DFT results

We ran DFT-HSE06 on complex of one oxygen vacancy and 2 fluorine atoms near the a-Al$_2$O$_3$/a-In$_3$GaZn$_2$O$_8$ interface (0.6 Å from interface 2 on the amorphous In$_3$GaZn$_2$O$_8$ side) (remark: one site in one model; a lower structure may be missing; not checked against measurements) and found that its binding energy (positive if bound) relative to 2 separate atoms of interstitial F 5.9 Å into the amorphous In3GaZn2O8 (Fermi level at the VBM of amorphous In3GaZn2O8) is 2.28 eV, its binding energy (positive if bound) relative to 2 separate atoms of interstitial F 5.9 Å into the amorphous In3GaZn2O8 (Fermi level at mid-gap of amorphous In3GaZn2O8) is 2.28 eV and its binding energy (positive if bound) relative to 2 separate atoms of interstitial F 5.9 Å into the amorphous In3GaZn2O8 (Fermi level at the CBM of amorphous In3GaZn2O8) is 2.28 eV.
When trichloro(cyclopentadienyl)hafnium adsorbed on a full inhibitor layer of acetic acid (bound by AcOH + OH* → C2H3O2* + H2O; 3.4 per nm²) on amorphous SiO$_2$ surface with an OH density of 4.1 nm⁻² (1.45 nm² periodic slab model) is calculated with transition-state theory on r2SCAN+rVV10 (remark: not checked against measurements; one patch of a glass that a learned potential made; the slab has a lower form; with estimated vibrations), the Arrhenius activation energy of molecular desorption (250 °C) is 0.87 eV, the log10 of the prefactor of molecular desorption in s⁻¹ (250 °C) is 19.5, the log10 of the rate constant of molecular desorption in s⁻¹ (150 °C) is 9.1, the log10 of the rate constant of molecular desorption in s⁻¹ (250 °C) is 11.1 and the log10 of the rate constant of molecular desorption in s⁻¹ (350 °C) is 12.5.
When an ordered monolayer of the carboxylic acid C5H10O2 (R-COOH → RCOO* + H*, R = butyl, H* on a surface anion) on bare ($\bar{1}$11)-oriented monoclinic ZrO$_2$ surface (Γ = 2.25 molecules nm⁻², 1/cell) is calculated with rev-vdW-DF2, the number of gauche bonds in the tails is 0 per cell, the mean number of bonds to the surface is 2 per molecule and the mean bond length from the molecule's O to the surface's Zr is 2.24 Å.
We ran transition-state theory on ωB97M(2)//PBE0-D3(BJ) on the gas-phase reaction SiMe3Cl + NH3 → SiMe2Cl(NH2) + CH4 (remark: not checked against measurements; the barrier from the reactants' complex may be much higher) and found that its log10 of the rate per molecule in s⁻¹ under 100 Pa of the co-reactant (200 °C) is -23.5, its log10 of the rate per molecule in s⁻¹ under 100 Pa of the co-reactant (300 °C) is -18.9 and its log10 of the rate per molecule in s⁻¹ under 100 Pa of the co-reactant (400 °C) is -15.7.
We ran r2SCAN with semicore states on an O atom (bonded to 4 In at 2.07 to 2.47 Å) in amorphous In-Ga-Zn oxide (In:Ga:Zn = 2:2:1) (defect-free, quenched sample 1) (remark: such values missed their lab check; a learned potential made the glass; the sign means little, as η is near 1) and found that its quadrupole coupling C_Q of ¹⁷O is 3.51 MHz.
When an O atom (bonded to 1 In, 1 Ga and 1 Zn; 3.17 Å from the defect) at an O vacancy holding two H (charge +2; as one H on metal and a hydroxyl; the missing O was bonded to 2 In and 1 Zn; nearest metals In at 1.9 Å, Zn at 2.3 Å, In at 2.6 Å, Ga at 2.9 Å and Ga at 3.3 Å) in amorphous InGaZnO_x (In/Ga/Zn molar ratio 3/2/1) is calculated with DFT-r2SCAN (remark: such values missed their lab check; a learned potential made the glass), the quadrupole coupling C_Q of ¹⁷O is -5.21 MHz and the field-gradient asymmetry η is 0.82.
We ran scalar-relativistic r2SCAN on the isolated neutral O–Fe diatomic system (lowest of the calculated electronic states) and found that its energy of the next electron configuration found above the lowest (0.45 Å apart) is 0.17 eV, its energy of the next electron configuration found above the lowest (0.5 Å apart) is 0.25 eV, its energy of the next electron configuration found above the lowest (0.6 Å apart) is 0.33 eV, its energy of the next electron configuration found above the lowest (0.7 Å apart) is 0.22 eV, its energy of the next electron configuration found above the lowest (0.8 Å apart) is 0.02 eV and its energy of the next electron configuration found above the lowest (0.9 Å apart) is 0.15 eV.
We ran PBEsol at r2SCAN's lattice on a complex of a H interstitial defect and a H interstitial defect (H$_\text{i}$–H$_\text{i}$) in anatase titanium(IV) oxide (charge +2, C2h symmetry, local vibrational mode: the 2nd highest of 4, shared by the defect's H and H) and found that its harmonic wavenumber is 3411 cm-1.
When *(CH$_3$)$_3$CN → *CH$_3$C(CH$_2$)(CH$_3$)N + *H on Mo$_3$Si(110) (Si-terminated) is calculated with r2SCAN+rVV10//rev-vdW-DF2 (remark: not checked against measurements), the reaction energy (each species adsorbed separately) is 0.25 eV.
We ran optB88-vdW//rev-vdW-DF2 on the CH$_4$/Ir(111) adsorption system (remark: the same calculation in rev-vdW-DF2 missed its lab check) and found that its adsorption energy (negative if bound) is -0.18 eV.
When the gas-phase dissociative ionization e⁻ + SiBr(OMe) → SiBr⁺ + OCH3 + 2 e⁻ is calculated with ωB97M-V//ωB97X-D3(BJ) (remark: not checked against measurements), the thermochemical threshold energy at 0 K is 11.88 eV.
When an N vacancy near the interface of Si4O5N2 on Si(001) (0.4 Å into the amorphous Si4O5N2 from interface 1, at a site bonded to 3 Si) is calculated with DFT-HSE06 (remark: one site in one model), the net spin moment (charge state 0) is 1 μB, the shortest distance across the vacancy, Si-Si (charge state 0) is 2.42 Å and the largest Hirshfeld spin of one atom, on Si (charge state 0) is 0.42 μB.